Computed values

According to r2SCAN, hexagonal La2O3 (P-3m1) (strained +4.5% in shear between [1-100] and [0001]) (remark: doubtful) has a hole conductivity effective mass (directional harmonic mean) of 1.610 m₀.

According to r2SCAN, Pb2HfS4 (Pbam) (remark: doubtful) has a hole conductivity effective mass (directional harmonic mean) of 0.533 m₀.